Crystal & Space group & Functional & Shear modulus [GPa] & Young's modulus [GPa] \\
\hline
Zr2Ni2Hg & P4/mbm & r²SCAN & 55 & 147 \\
Y7Zr8NbN16 & P-1 & r²SCAN & 154 & 374 \\
LiLaW2O8 & P-1 & r²SCAN & 36 & 94 \\
Sc5AsSe5 & C2/m & r²SCAN & 51 & 124 \\
Ba8Pt5 & Amm2 & r²SCAN+rVV10 & 14 & 36 \\
Zn4Fe4Rh3TiO16 & P-1 & r²SCAN+U & 60 & 164 \\
BiGe3Te6 & P-1 & r²SCAN+rVV10 & 14 & 34 \\
Sr8CaCu7F32 & Immm & r²SCAN+U & 26 & 69 \\
TlAl7Si16O40(O2)4 & P1 & r²SCAN+rVV10 & 35 & 89 \\
Ca19In8N7 & Fm-3m & r²SCAN & 37 & 89 \\
Na12Co4GeO4(CO3)4(PO4)3 & P1 & r²SCAN+U & 22 & 59 \\
Hf6NiAl2 & P-62m & r²SCAN & 75 & 187 \\